| Formula | Symmetry | Case | Method | Result |
|---|---|---|---|---|
| Sn₃Ge₅ | Pmm2 | V_Ge⁰ defect (site 3 of 3), 32-atom host supercell | DFT (PBEsol) | density of states N(E) averaged over approximately EF ± 0.4 eV 0.235 states/eV per atom |
| Fe₅Sn₇ | I4mm | In_Sn defect (site 1 of 3), 1/21 substitution | rMS-RPBEl | density of states N(E) averaged over approximately EF ± 0.4 eV 0.604 states/eV per atom; spin polarization P close to the Fermi level -18.81 %; net μ_spin per cell 33.96 μB; highest spin magnetic moment among all atomic sites 2.473 μB |
| RuNi | P3m1 | Cu_Ni defect (site 3 of 4), 25% Cu-doped | DFT (PBEsol) | density of states N(E) averaged over approximately EF ± 0.4 eV 1.184 states/eV per atom |
| Pd2Cu13 | P-1 | neutral Cu vacancy (site 4 of 7), 30-atom cell | BEEF-vdW | density of states N(E) averaged over approximately EF ± 0.4 eV 0.307 states/eV per atom |
| Sb₄SeTe₅ | Imm2 | Se_Te⁰ defect (site 4 of 5), 30-atom host supercell | DFT (PBEsol) | density of states N(E) averaged over approximately EF ± 0.4 eV 0.562 states/eV per atom |
| Hf₃ZrPd₂ | P4mm | Zr_Hf⁰ defect (next to 5 Hf, 4 Pd and 4 Zr), 24-atom host supercell | LAK | density of states N(E) averaged over approximately EF ± 0.4 eV 0.622 states/eV per atom |
| ZrPd3 | I4/mmm | neutral Pd vacancy (site 2 of 2), 32-atom cell | DFT (PBEsol) | density of states N(E) averaged over approximately EF ± 0.4 eV 0.486 states/eV per atom |
| Ru₃Co₄Ag | P1 | - | DFT (r2SCAN) | density of states N(E) averaged over approximately EF ± 0.4 eV 0.981 states/eV per atom; spin polarization P close to the Fermi level -26.96 %; highest spin magnetic moment among all atomic sites 1.974 μB |
| CaRhGe₂ | C2/m | Ge_Rh⁰ defect, 32-atom host supercell | r²SCAN+SOC | density of states N(E) averaged over approximately EF ± 0.4 eV 0.384 states/eV per atom |
| Co3Cu3S8 | R-3m | neutral Cu-on-Co antisite, 28-atom cell | hybrid DFT (HSE06) | density of states N(E) averaged over approximately EF ± 0.4 eV 0.352 states/eV per atom |
| TaRuB | Pmma | - | DFT-LDA | density of states N(E) averaged over approximately EF ± 0.4 eV 0.515 states/eV per atom |
| NbVO4 | Cmcm | - | optB88-vdW | density of states N(E) averaged over approximately EF ± 0.4 eV 0.484 states/eV per atom; spin polarization P close to the Fermi level 98.81 %; highest spin magnetic moment among all atomic sites 1.776 μB |
| Rh₂Te | P31m | V_Te⁰ defect (site 1 of 2), 27-atom host supercell | r²SCAN+SOC | density of states N(E) averaged over approximately EF ± 0.4 eV 0.942 states/eV per atom |
| V₂Pd₃Au₃ | Fmmm | - | DFT (PBEsol) | density of states N(E) averaged over approximately EF ± 0.4 eV 1.058 states/eV per atom; spin polarization P close to the Fermi level 88.28 %; largest normal-mode wavenumber at the simulation cell's Brillouin-zone center 217.2 cm⁻¹; highest spin magnetic moment among all atomic sites 2.224 μB |
| delta-Pd₂Al₃ | - | - | hybrid DFT (HSE06) | density of states N(E) averaged over approximately EF ± 0.4 eV 0.200 states/eV per atom |
| Hf₄Se₇Te | P3m1 | Cl_Se defect (site 2 of 7), 14.3% Cl-doped | rev-vdW-DF2 | density of states N(E) averaged over approximately EF ± 0.4 eV 0.267 states/eV per atom |